With HSE06, we obtain for Ge2Bi2Se5 (space group Cm) a calculated smallest direct gap of 0.756 eV and a hole mass (harmonic mean over directions) of 0.417 m_e.
With HISS, we obtain for the (100) surface plane of CaWO4 (space group I41/amd) (film thickness 11.0 Å) a calculated smallest direct gap of 6.847 eV.
Calculations on a sheet of AsSeCl (space group C2/m) (3 layers) with EV93 yield a calculated smallest direct gap of 1.424 eV.
With HSE06, we obtain for the (010) surface plane of ScNb2O6 (space group P21/c) (film thickness 9.5 Å) a calculated smallest direct gap of 1.264 eV.